Calculated properties

Formula  Space group  System  Functional  Remark  Result
a-InGaO (In:Ga = 1:1)  -  O atom (neighbours Ga at 1.89 Å (which has 4 O), Ga at 1.92 Å (5 O), Ga at 2.08 Å (5 O), In at 2.30 Å (6 O); 2.45 Å from the defect) at an O vacancy holding two H (charge 0; as two H on metals; the missing O was bonded to 1 In and 2 Ga; nearest metals Ga at 1.9 Å, Ga at 2.0 Å, In at 2.2 Å, In at 3.2 Å and Ga at 3.2 Å)  LAK ΔSCF on r²SCAN geometries  not checked against measurements; a learned potential made the glass  O 1s binding energy relative to the average for oxygen in the defect-free film 0.35 eV
the C54 TiSi2(001) / about 10 Å of melt-quenched TaN / C54 TiSi2(001) junction  -  the lowest in energy of 3 small samples, listed from the bottom up, close-packed rows parallel, with a the shortest axis and c the longest  RPBE  the same calculation in r2SCAN missed its lab check; a learned potential made the glass  lowest unrelaxed work of separation among the cuts 3.20 J m-2; rigid work of separation (between the lower TiSi2 and the TaN) 3.64 J/m²; rigid work of separation (between the TaN and the upper TiSi2) 3.62 J/m²
amorphous multicomponent oxide with In, Ga and Zn cations in a mole ratio of 1:4:1  -  O vacancy (charge +1; the missing O was bonded to 1 In and 2 Ga; nearest metals Ga at 1.7 Å, Ga at 2.2 Å, In at 2.5 Å, Ga at 3.1 Å and Ga at 3.4 Å)  LAK on r²SCAN geometries  not checked against measurements; a learned potential made the glass; this form is never the stable one in HSE06  second-moment width √M$_2$ of the full In, Ga and H ESR hyperfine envelope 104.7 mT; standard deviation σ of the entire In, Ga and H hyperfine pattern in ESR after removing the nucleus with the largest contribution 5.1 mT; normalized participation ratio of the spin density (~170-atom cell) 0.028
cubic Mo  Im-3m  Be$_\text{Mo}$ defect  r²SCAN + defect scattering theory  -  specific residual resistivity (dilute limit) 5.45 μΩ cm per at.%
amorphous InGaZnO4 of low density (5.53 g/cm³)  -  O atom (bonded to 2 In and 1 Zn; 3.99 Å from the defect) at interstitial H (charge +1; as a hydroxyl; nearest metals In at 2.6 Å, In at 2.6 Å, Zn at 2.8 Å, Ga at 3.0 Å and Ga at 3.0 Å)  r2SCAN meta-GGA  such values missed their lab check; a learned potential made the glass  ¹⁷O C_Q 3.91 MHz; quadrupolar asymmetry 0.78
amorphous multicomponent oxide with In, Ga and Zn cations in a mole ratio of 4:1:1  -  O atom (bonded to 2 In and 1 Ga; 3.23 Å from the defect) at interstitial H (charge -1; as a hydroxyl; nearest metals In at 2.5 Å, Zn at 2.6 Å, In at 2.7 Å, In at 2.7 Å and In at 3.0 Å)  r2SCAN meta-GGA  such values missed their lab check; a learned potential made the glass; it may ionize in a larger cell; metals trap two of the electrons, and in HSE06 such forms are almost never as stable as charge +1  ¹⁷O C_Q 3.48 MHz; quadrupolar asymmetry 0.37
L12 ZrRh$_3$  Pm-3m  orientation-averaged, single crystal, diffuse surface scattering (p = 0)  RPBE + a Boltzmann size-effect model  not checked against measurements; its bulk resistivity comes from a calculation that missed its lab check  electrical resistivity as a 5 nm thin film at 295 K 21.4 uOhm cm; electrical resistivity as a 10 nm thin film at 295 K 17.5 uOhm cm; electrical resistivity as a 20 nm thin film at 295 K 15.5 uOhm cm; electrical resistivity as a 50 nm thin film at 295 K 14.3 uOhm cm
NO adlayer on the Si-terminated HfSi(210) surface (b < c < a)  -  slab cell with a surface area of 1.07 nm²  RPBE//rev-vdW-DF2  not checked against measurements; the surface itself rearranges; at best metastable in rev-vdW-DF2  mean adsorption energy (per adsorbate, negative for favorable adsorption) at a surface density of 9.4 nm⁻² -1.52 eV; mean adsorption energy (per adsorbate, negative for favorable adsorption) at a surface density of 10.3 nm⁻² -1.43 eV
otherwise adsorbate-free Si(001)-(2×1)  -  reaction SH* → S* + H* (decomposition of an adsorbed fragment; the group's H moves to a surface Si atom that is two bonds from its site, and its S atom bonds to a surface Si atom that is two bonds from its site) at the two atoms of one dimer (Si-SH and Si-H), in-plane supercell area 2.36 nm²  r²SCAN+rVV10  -  ZPE correction to the activation barrier, measured from the start of the path -0.08 eV
hexagonal VN  P-6m2  vacancy-mediated aluminum diffusion, replacing vanadium, with a vanadium-site vacancy as its partner  r2SCAN meta-GGA  a structure wasn't relaxed in its final electronic state  Bader charge on Al at the saddle point 2.49 e; magnetic moment of Al at the transition state 0.01 Bohr magnetons; defect relaxation volume in the saddle-point configuration 1.5 Å³; closest Al-N contact in the saddle-point configuration 2.03 Å; closest Al-V contact in the saddle-point configuration 2.64 Å
amorphous In-Ga-Zn oxide (In:Ga:Zn = 1:2:1)  -  O atom (neighbours Ga at 1.82 Å (which has 4 O), In at 2.06 Å (4 O), In at 2.24 Å (5 O); 3.21 Å from the defect) at an O vacancy (charge +2; the missing O was bonded to 2 Ga and 1 Zn; nearest metals Zn at 2.1 Å, Ga at 2.7 Å, Ga at 2.9 Å, Ga at 3.3 Å and Ga at 3.3 Å), 1 eV broadening, energy scale calibrated to ZnO's measured peak  LAK with a full core hole on r²SCAN geometries  not checked against measurements; a learned potential made the glass; includes a lasting rearrangement of the glass  X-ray absorption cross-section σ at O K-edge peak 1 of 2 0.67 Mb; σ$_{peak}$ (O K-edge, 2nd of 2 peaks) 0.94 Mb
gaseous InF2Cl  -  name: chlorodifluoroindium  CCSD(T)//ωB97X-D3(BJ)  not checked against measurements  IP_vert 12.57 eV; AIE 11.77 eV; EA (vertical) 1.28 eV; adiabatic electron affinity (EA_a) 2.42 eV; anion vertical detachment energy 3.54 eV
B-doped SiGe (F-43m, 2.2×10²⁰ cm⁻³, 0.926% of Ge sites substituted)  -  ordered alloy host at its undoped r2SCAN lattice constants, with a periodic neutral impurity array  r2SCAN meta-GGA  the same calculation in HSE06 missed its lab check  effect of spin-orbit interaction on the optical effective mass m*$_{opt}$ (pure host, rigid bands, equal hole count) 18 %
dissociation step O$_2$(a) → 2 O(a) on Ru(0001) bearing an adlayer of 1.9 EtCp per square nanometre  -  slab cell with a surface area of 1.59 nm²  harmonic transition-state theory on r²SCAN+rVV10//rev-vdW-DF2  the same calculation in rev-vdW-DF2 missed its lab check on clean surfaces' barriers; no saddle, as the path falls straight to the products  log₁₀(k_−1/s⁻¹), reverse step, per site with θ = 1 for each reacting adsorbate, T = 300 °C -18.1
polar Pca2₁ HfO$_2$ containing Be on 3.12% of cation sites together with compensating O-site vacancies on 1.56% of O sites  -  single-domain (001) epitaxial film at -2% in-plane biaxial strain, single Hf$_{31}$BeO$_{63}$ SQS, 1 ∥ long axis, 3 ∥ polarization defined relative to the fluorite phase  r2SCAN meta-GGA  not checked against measurements  elastic constant C$_{11}$ 432 GPa; elastic constant C$_{22}$ 403 GPa; elastic constant C$_{33}$ 416 GPa; elastic constant C$_{23}$ 143 GPa; elastic constant C$_{13}$ 134 GPa; elastic constant C$_{12}$ 189 GPa
zinc blende Al$_{0.83}$Sc$_{0.17}$N in which O replaces 12.5% of the anions and 4.17% of the cation sites are vacant for charge compensation  -  zero pressure, one Al$_{38}$Sc$_8$N$_{42}$O$_6$ SQS  DFT (PBEsol)  not checked against measurements  ΔE relative to wurtzite 66.0 meV per formula unit